DFT results

According to transition-state theory on HSE06-D3(BJ)//r²SCAN+rVV10, tricarbonyl(trimethylenemethane)ruthenium adsorbed on a full inhibitor layer of aniline (bound by aniline + OH* → C6H6N* + H2O; 4.2 per nm²), less one molecule per cell, on OH-terminated amorphous HfO₂ (6.7 OH nm⁻²) (10 Pa gas pressure, 1.19 nm² cell) (remark: not checked against measurements; one patch of a glass that a learned potential made; with estimated vibrations) has a log10 of the equilibrium fractional coverage by the intact molecule, ignoring reactions (250 °C) of -9.3.